Compound  Space group  System  Functional  Remark  Result
Ti2WSi2  P4/mbm  neutral Si vacancy, 30-atom cell, from the pure elements  SevenNet-0 (machine-learned potential)  -  defect formation enthalpy ΔH_f 2.50 eV
Co2Pd6Ni  Fmmm  (001) surface, 11.4 Å film  r²SCAN  -  surface energy 1.85 J m-2
tetragonal CsRbH2Cl4  I422, #97  (100) surface, 14.3 Å slab  HSE06  -  calculated band-gap energy 6.36 eV
tetragonal Ca3Al2O6  I4/mmm, #139  (101) surface, 7.2 Å slab  HISS  -  VBM depth below vacuum 6.60 eV
tetragonal YZn2Al2  I4/mmm, #139  indium replacing aluminum, 1 in every 10 substituted  r²SCAN  -  unit-cell edge length a 4.093 Å; unit-cell parameter c 11.00 Å; average bond length at the dopant site (8 nearest neighbors) 2.794 Å; relative change in mean atomic volume 1.598 %
tetragonal Mg2Zn3S4Se  I-4m2, #119  (100) surface, 5.8 Å slab  PBEsol+D3(BJ)  doubtful: it includes the strain energy of another functional's geometry  surface energy 0.88 J m-2
hexagonal Ti3Cr2Si3  P63/mcm, #193  neutral missing silicon atom, 32-atom supercell  PBEsol  doubtful: the average over energy may be far from the value at the Fermi level itself, and can even change the other way  mean density of states in a window of roughly ±0.4 eV centred on E_F 0.758 states/eV per atom
monoclinic W5Mo7  P2/m, #10  neutral missing molybdenum atom (site 3 of 4), Mo-rich environment, 24 atoms per supercell  PET-OMat-S (machine-learned potential)  -  defect formation enthalpy ΔH_f 3.14 eV
Co2AlGe  Fm-3m  neutral Ge-on-Al antisite, 32-atom cell, from the pure elements  BEEF-vdW  doubtful: it includes the strain energy of another functional's geometry  defect formation enthalpy ΔH_f 1.44 eV
monoclinic Mg15Rh3Cu2Hg  C2/m, #12  -  LDA  doubtful: it includes the strain energy of another functional's geometry  ΔH_mix relative to Mg5RhCu (P4/mmm) and Mg5RhHg (P4/mmm) 1.716 meV per atom
hexagonal TaReSi  P-62m, #189  (10-10) surface, 5.9 Å slab  r2SCAN+SOC  -  vacuum work function 4.62 eV
monoclinic CaGa4O7  C2/c, #15  rhenium replacing gallium (site 2 of 2), 1 in every 8 substituted  RS-DDH  -  calculated E_gap (HOMO-LUMO) 2.891 eV; total magnetic moment per cell 2 μB; largest on-site spin moment 1.035 μB
hexagonal Mg3ZnAl3Ge2  P-62m, #189  (10-10) surface, 5.8 Å slab  r²SCAN  -  surface energy 0.90 J m-2
YNi2Al3  P6/mmm  Ga substituting for Al (site 1 of 2), 1 in 18  r²SCAN  -  unit-cell edge length a 8.980 Å; unit-cell parameter c 4.037 Å; average bond length at the dopant site (8 nearest neighbors) 2.608 Å; relative change in mean atomic volume -0.115 %
Eu2IrPt3  R-3m  -  mBEEF  -  mean density of states in a window of roughly ±0.4 eV centred on E_F 2.323 states/eV per atom; spin polarization near the Fermi level 82.10 %; largest on-site spin moment 6.666 μB
triclinic Hf2Ti2Te5SSe2  P1, #1  -  r2SCAN+D3(BJ)  -  average volume per atom 27.1 A^3/atom